Task: estimate the MS2 result for Al2As3Ga (P3m1) (-0.8% [1-100] uniaxial strain).
Answer: hole mass (harmonic mean over directions) 0.224 m_e, energy relative to the unstrained cell 0.556 meV/atom and uniaxial stress, positive in tension -0.943 GPa

Q: What does DFT-PBE give for CaS6Sb2Ti (R3) (remark: doubtful)?
A: The hole mass (harmonic mean over directions) is 0.599 m_e.

Task: estimate the GFN1-xTB (tight binding) result for N8Si5Zr (Pm).
Answer: hole mass (harmonic mean over directions) 2.100 m_e, shear modulus (Hill average) 52.44 GPa, Young's modulus (Hill average) 141.2 GPa, Poisson's ratio (Hill average) 0.346 and longitudinal speed of sound in a polycrystal 8.108 km/s

Q: What does PBE+D3 give for BiSb3Se3Te3 (R3m) (remark: doubtful: the gap is so narrow that the bands may be inverted)?
A: The hole mass (harmonic mean over directions) is 0.103 m_e.

Task: estimate the DFT-PBEsol result for Br3Cl3Rb2Te (R3m).
Answer: hole mass (harmonic mean over directions) 1.621 m_e

Q: What does DFT-PBE give for ordered AlAs0.25Sb0.75 (P-4m2) (in the Ga4AsSb3 lattice)?
A: The hole mass (harmonic mean over directions) is 0.170 m_e.

Task: estimate the DFT-r2SCAN result for Mg5S3Se2 (R3m).
Answer: hole mass (harmonic mean over directions) 0.795 m_e

Q: What does WC give for Zn2GaAl3O8 (R-3m) (remark: doubtful)?
A: The hole mass (harmonic mean over directions) is 1.357 m_e.

Task: estimate the DFT-PBE result for C3GeSi2 (P6_3mc) ((11-20) plane strained biaxially by -0.8%).
Answer: hole mass (harmonic mean over directions) 0.599 m_e, energy relative to the unstrained cell 2.266 meV/atom and mean in-plane stress, positive in tension -4.057 GPa

Task: estimate the PBE+D3(BJ) result for CuC5N3H4S (P2_1) ((001) plane strained biaxially by +0.5%) (remark: doubtful).
Answer: hole mass (harmonic mean over directions) 1.764 m_e

Q: What does rev-vdW-DF2 give for Sc2Ge2Te5 (P-3m1) (remark: doubtful)?
A: The hole mass (harmonic mean over directions) is 0.628 m_e.

Q: What does PW91 give for BaO6SnSrTi (Pmm2)?
A: The hole mass (harmonic mean over directions) is 1.115 m_e.